First-principles data

| Crystal | Space group | Case | Method | Remark | Result |
|---|---|---|---|---|---|
| (010)-oriented Sr2PbSnO6 surface | #14 | 5.9 Å film | HISS | doubtful: it includes the strain energy of another functional's geometry | surface energy σ 1.00 J/m^2 |
| SrZrGe2O7 | #5 | O-site Cl (site 3 of 4), 1 in 21 | HLE17 | - | net spin magnetic moment per cell 1.002 μB; largest single-site spin moment (m_max) 0.322 μB |